DFT results

Formula; Space group; Case; Theory; Remark; Result
bare TiN(100); -; "reaction Hf(NMe2)4 → C8H23HfN4* + H* (by C-H scission, on the surface's metal atoms; Hf(NMe2)4 = tetrakis(dimethylamido)hafnium) at a full inhibitor layer of butylphosphonic acid (bound by BuPO3H2 → PC4H10O3* + ½ H2; 5.6 per nm²), 1.78 nm² cell, gas at 10 Pa"; transition-state theory on rev-vdW-DF2//r²SCAN+rVV10; "not checked against measurements; a surface atom is drawn up, over an unknown barrier; from a constrained structure, not a true saddle; its electronic state is in doubt; with estimated vibrations"; log10(k/s⁻¹) from the adsorbed state at 250 °C -85.4
HfO2 in non-crystalline form; -; reaction Hf-O + NH3 → Hf-NH2 + H-O of one molecule with one Hf-O bond, at one 1.92 Å bond picked for a low transition state and for a low product, with the attacked Hf bonded to 7 O, and the leaving O to 2 Hf at an angle of 113° to the bond, before the molecule comes; r²SCAN+rVV10; a learned potential made the glass; "attacked-Hf Bader charge 2.59 e; partial charge (Bader) on the leaving O -1.23 e"
Ru/a-Ti3SiN4/Ru junction with an approximately 10 Å film of melt-quenched Ti3SiN4 between hcp Ru(0001) slabs; -; the lowest in energy of 3 small samples, listed from the bottom up, close-packed rows parallel; PBEsol + Landauer transport; "the same calculation in r2SCAN missed its lab check on sharp joins of pure metals; a learned potential made the glass"; "area-specific resistance 6.14 fΩ m²; mean electron reflection probability 91.2 %; area-normalized Landauer conductance 0.1485 ×10¹⁵ S/m²"
SrCu2Si2; I4/mmm; (001) top surface, current in that plane and perpendicular to [100], single crystal with fully diffuse surfaces; r²SCAN + a Boltzmann size-effect model; "not checked against measurements; its bulk resistivity comes from a calculation that missed its lab check"; "thin-film resistivity at 295 K and 5 nm thickness 23.9 μΩ·cm; thin-film resistivity at 295 K and 10 nm thickness 18.2 μΩ·cm; thin-film resistivity at 295 K and 20 nm thickness 14.9 μΩ·cm"